Simulation summary

HISS gives a Se vacancy with added 2 H near the interface of amorphous Al2O3 on monolayer WSe2 (1L-WSe₂ side of interface 1, defect-interface separation 1.6 Å) (remark: one site in one model; shallow levels aren't counted; includes a wider rearrangement of the stack) a stable charge with the Fermi level at the VBM of monolayer WSe2 of 2 e and a stable charge with the Fermi level at the CBM of monolayer WSe2 of -2 e.
HISS gives interstitially incorporated H close to where an amorphous HfO₂ film meets a single layer of WSe₂ (distance to interface 1 = 4.0 Å, in a-HfO₂, CN(O) = 1 at q = +1, CN(Hf) = 2 at q = -1) (remark: one site in one model; shallow levels aren't counted) a stable charge with the Fermi level at the VBM of monolayer WSe2 of 1 e and a stable charge with the Fermi level at the CBM of monolayer WSe2 of -1 e.